First-principles data

single Cl2 molecule on pristine free-standing 2D SiO2 (hexagonal bilayer), activated complex for permeation; r2SCAN+rVV10; widening of the pore, nearest-O in-plane shift away from the guest, averaged 0.12 angstrom; widening of the pore, nearest-Si in-plane shift away from the guest, averaged 0.05 angstrom